PBEsol predicts that Ni₃Sb₂As₂ (P2₁/c) has an electronic density of states near the Fermi level (within about 0.4 eV) of 0.510 states/eV per atom, a G_VRH of 44.59 GPa, a VRH-averaged elastic modulus E of 118.9 GPa, a Hill-averaged Poisson ratio of 0.333, a vL (polycrystal) of 4.695 km s⁻¹ and a polycrystalline shear wave velocity of 2.350 km s⁻¹.
mBEEF predicts that Pb substituting for Mg (next to 9 In and 3 Mg) in Mg4In3 (P63/m) (1 in 16) has an electronic density of states near the Fermi level (within about 0.4 eV) of 0.426 states/eV per atom.
r2SCAN+SOC gives As_Ge (site 1 of 5) in ordered Sn₀.₅Si₃Ge₂.₅C (P1) (1/10 substitution) an electronic density of states near the Fermi level (within about 0.4 eV) of 0.130 states/eV per atom.
HISS predicts that WB (C2/c) has an electronic density of states near the Fermi level (within about 0.4 eV) of 0.283 states/eV per atom.
LDA+SOC predicts that Sr₂Rh₃AgSb₄ (P4̄m2) has an electronic density of states near the Fermi level (within about 0.4 eV) of 0.585 states/eV per atom.
HSE06 predicts that Mg₂ScGe (P4/mmm) has an electronic density of states near the Fermi level (within about 0.4 eV) of 0.287 states/eV per atom.
HSE06 gives Cd_Al in Al₂C (P3̄m1) (1/18 substitution) an electronic density of states near the Fermi level (within about 0.4 eV) of 0.142 states/eV per atom.
r2SCAN gives Cl_Se (4-fold site) in W₄AlSe₈ (F4̄3m) (1/16 substitution) (remark: doubtful: the cells may differ in a second way, such as a distortion that only some of them made, so their differences needn't come from the stated change) an electronic density of states near the Fermi level (within about 0.4 eV) of 0.401 states/eV per atom.
v2-sregTM gives neutral V_Ba in BaPtAl₂ (R3m) (32 atoms per supercell) an electronic density of states near the Fermi level (within about 0.4 eV) of 0.578 states/eV per atom.
r2SCAN predicts that neutral Sn_Au (site 3 of 4) in Au₉Ag₂Sn (P4/mmm) (24 atoms per supercell) has an electronic density of states near the Fermi level (within about 0.4 eV) of 0.288 states/eV per atom.
r2SCAN+rVV10 predicts that Ta₅Nb₅C₂N₃ (P3m1) has an electronic density of states near the Fermi level (within about 0.4 eV) of 0.390 states/eV per atom.
rev-vdW-DF2 gives Ti₃Nb₃Ge₄ (C2) an electronic density of states near the Fermi level (within about 0.4 eV) of 0.469 states/eV per atom.
HSE06 predicts that neutral Ta_W in TaW₂ (I4/mmm) (27 atoms per supercell) has an electronic density of states near the Fermi level (within about 0.4 eV) of 0.444 states/eV per atom.
HSE06 gives Cd_Mg (14-fold site) in Ca₂Mg₃Y (P4/mmm) (1/12 substitution) an electronic density of states near the Fermi level (within about 0.4 eV) of 0.718 states/eV per atom.
HISS predicts that LaAg₈Te₆ (R3̄) has an electronic density of states near the Fermi level (within about 0.4 eV) of 0.308 states/eV per atom.
LAK gives Si_As in NaCl-type InAs (12.5% Si doping) an electronic density of states near the Fermi level (within about 0.4 eV) of 0.518 states/eV per atom.
SOGGA gives Ga substituting for In (next to 4 Au and 2 Ni) in NiAu5In4 (P-1) (1 in 12) an electronic density of states near the Fermi level (within about 0.4 eV) of 0.401 states/eV per atom.
rev-vdW-DF2 gives Ag_Pd (13-fold site) in Pd₃B (Pnma) (1/24 substitution) an electronic density of states near the Fermi level (within about 0.4 eV) of 0.384 states/eV per atom.
LDA gives Fe substituting for Ni (site 1 of 2) in Ti6Ni7Al16 (Fm-3m) (1 in 7) an electronic density of states near the Fermi level (within about 0.4 eV) of 0.497 states/eV per atom.
HSE06 gives CuCo₂Te₄ (I4₁/amd) an electronic density of states near the Fermi level (within about 0.4 eV) of 0.243 states/eV per atom.
r2SCAN predicts that Cd substituting for Ga in Co5Ni2Ga (Amm2) (1 in 4) has an electronic density of states near the Fermi level (within about 0.4 eV) of 0.799 states/eV per atom, a DOS spin polarization near EF of -61.44 %, a total spin moment per cell of 39.52 μB and a largest atomic spin magnetic moment of 1.979 μB.
HSE06 gives ordered W₀.₈Mo₀.₂Si₂ (C2/m) an electronic density of states near the Fermi level (within about 0.4 eV) of 0.061 states/eV per atom.
PBEsol gives P substituting for Se (3-fold site) in LaRh6Se8 (R-3) (1 in 16) an electronic density of states near the Fermi level (within about 0.4 eV) of 0.477 states/eV per atom.
r2SCAN gives neutral V_O (site 2 of 3) in Pb₂HfNbO₆ (I4mm) (30 atoms per supercell) an electronic density of states near the Fermi level (within about 0.4 eV) of 0.337 states/eV per atom.